{"compound": "orthorhombic Pt5Ga2Al", "space_group": "Pbam", "method": "DFT (r2SCAN)", "quadrupole coupling size (Al) [MHz]": 7.69, "highest NQR line (Al) [MHz]": 2.07}